Calculated properties

crystal & space group & system & functional & remark & result \\
\hline
CoNiO2 & P2/m, monoclinic & -3% biaxial strain parallel to (010), zero out-of-plane strain & rigid-ion Morse (force field) & doubtful & E_strain 24.35 meV/atom; mean biaxial stress (tension positive) -15.02 GPa \\
ScGeSe2I & I-4m2, tetragonal & -2.4% biaxial strain parallel to (001), zero out-of-plane strain & DFT-LDA & - & E_strain 10.42 meV/atom; mean biaxial stress (tension positive) -2.547 GPa \\
SnGe2Si3N8 & C2 & -1% biaxial strain in the (001) plane & GGA-PBEsol & - & E_strain 3.053 meV/atom; mean biaxial stress (tension positive) -4.335 GPa \\
CdZnO2 & P3m1 & +4.5% biaxial strain in the (0001) plane, other dimensions held & r²SCAN & - & E_strain 38.97 meV/atom; mean biaxial stress (tension positive) 9.177 GPa \\
wurtzite BeSe & P63mc, hexagonal & +3% isotropic strain within the (0001) plane & MACE-MPA-0 (machine-learned potential) & - & E_strain 17.32 meV/atom; mean biaxial stress (tension positive) 4.956 GPa \\
beta-TaNO & - & under uniaxial strain of -3.6% in the [001] direction, other dimensions fixed & CHGNet 0.3.0 (machine-learned potential) & - & E_strain 13.35 meV/atom; uniaxial stress σ (positive in tension) -10.04 GPa \\
CuPt-ordered InGaSb2 & R3m & -2% biaxial strain in the (11-20) plane & PET-OMat-S (machine-learned potential) & - & E_strain 6.591 meV/atom; mean biaxial stress (tension positive) -1.629 GPa \\
Ni6AuCu2Sn3 & Immm, orthorhombic & +1% isotropic strain within the (100) plane & MACE-MPA-0 (machine-learned potential) & - & E_strain 1.809 meV/atom; mean biaxial stress (tension positive) 2.041 GPa \\
WS2 & P63/mmc, hexagonal & -2.4% isotropic strain within the (0001) plane & DFT-LDA & - & E_strain 20.57 meV/atom; mean biaxial stress (tension positive) -8.265 GPa \\
zincblende InAs & F-43m, cubic & -2.4% biaxial strain parallel to (001), zero out-of-plane strain & GGA-PBEsol & - & E_strain 13.48 meV/atom; mean biaxial stress (tension positive) -3.300 GPa \\
CuBiSCl2 & Cmcm & -3% uniaxial strain along [010] & GGA-PBE & - & E_strain 1.862 meV/atom; uniaxial stress σ (positive in tension) -0.783 GPa \\
Na2CO3 & C2/m, monoclinic & +3.6% biaxial strain parallel to (100), zero out-of-plane strain & MACE-MPA-0 (machine-learned potential) & - & E_strain 10.22 meV/atom; mean biaxial stress (tension positive) 3.356 GPa \\